Compound & Space group & Case & Method & Result \\
\hline
trigonal Be2HgP2 & P-3m1 & - & r²SCAN+rVV10 & mean atomic volume 15.4 Å³ per atom \\
YIn2Ga3O9 & P63cm & - & DFT (r2SCAN) & rigidity modulus 78 GPa; Young's modulus 205 GPa \\
tetragonal TaNb2VIr4Ge4 & I-42m & - & DFT (r2SCAN) & B_0 207 GPa \\
cubic LaNiBi & F-43m & temperature: 900, bands: hse06, carriers: electrons, doping: 19 & AMSET without the carriers' screening of phonons (r²SCAN's bands fitted to HSE06's, with spin-orbit coupling) & AMSET-calculated electron mobility μ_e at 900 K 76 cm²/(V s); electron mobility μ_e at 900 K along the second-highest-mobility axis (AMSET) 76 cm²/(V s); polar optical phonon (POP) fraction of intrinsic electron scattering at 900 K 90 %; intrinsic electron–polar-phonon scattering rate at 900 K 37.0 per ps; electron mobility at n = 10¹⁹ cm⁻³ and 900 K (AMSET) 71 cm²/(V s); electrical conductivity at an electron concentration of 10¹⁹ cm⁻³ and 900 K (AMSET) 375 S/cm \\